DFT results

* Cu [Fm-3m], Ru-Cl pair (Ru on Cu's site and Cl on Cu's site), 108-site supercell: RPBE on rescaled r²SCAN geometries (remark: the same calculation in r2SCAN missed its lab check on indium's pairs in Cu and Ag; the interaction reaches far, so further shells and periodic images may matter) E_b of the most stable configuration found (E_b > 0 for attraction) 0.070 eV